DFT results

[HSE06-D3(BJ)//r2SCAN+rVV10 with a ωB97M-V cluster correction] otherwise H-passivated Si(110) surface, reaction SiH2I2(g) → SiH2I* + I* (dissociative adsorption) at two bonded surface atoms (bare Si and bare Si), 1.25 nm² cell (remark: not checked against measurements): E_ads before reaction (negative = bound) = -0.78 eV, E(product) − E(separated reactants) = -2.90 eV
[RPBE//r2SCAN+rVV10] clean Si0.5Ge0.5(001)-2×1, strained to the lattice of Si (−2.0%), reaction SiH3CH3(g) → SiH2CH3* + H* (dissociative adsorption) at the two atoms of one dimer (bare Ge and bare Ge), 2.36 nm² cell (remark: not checked against measurements; one random arrangement of the alloy): E_ads before reaction (negative = bound) = 0.17 eV, E(product) − E(separated reactants) = -0.77 eV
[r2SCAN+rVV10] clean germanium (001) 2×1 surface under an equibiaxial in-plane strain of −3.0%, reaction BH3(g) → BH2* + H* (dissociative adsorption) at the two atoms of one dimer (bare Ge and bare Ge), 2.41 nm² cell (remark: not checked against measurements): E_ads before reaction (negative = bound) = -1.44 eV
[r2SCAN+rVV10] α-cristobalite SiO2(101) surface with 4.9 single silanol groups/nm², reaction O-SiH3* + H → O-SiH2* + H2 (hydrogen abstraction by a radical; following O-H* + SiH3(NiPr2) → O-SiH3* + HNiPr2; the grafted Si is bonded to one O of the surface), 1.63 nm² cell (remark: not checked against measurements; no other adsorption site was searched): adsorption energy E_ads of the reactant (negative = exothermic) = -0.09 eV
[r2SCAN+rVV10] β-Si3N4(0001) with 6.0 NH2 and 6.0 NH per nm², reaction N-HfCl(NH2)2* + NH3 → N-Hf(NH2)3* + HCl (co-reactant's ligand exchange; following N-H* + HfCl4 → N-HfCl3* + HCl and then N-HfCl3* + NH3 → N-HfCl2(NH2)* + HCl and then N-HfCl2(NH2)* + NH3 → N-HfCl(NH2)2* + HCl; the grafted Hf is bonded to one N and three NH2 of the surface), 1.50 nm² cell (remark: not checked against measurements): E_ads before reaction (negative = bound) = -0.49 eV, reaction energy ΔE, separated reactants → separated products = 1.60 eV, ΔE_rxn from the separated reactants to the adsorbed products, prior to desorption = -0.20 eV, desorption energy of the gas-phase product = 1.79 eV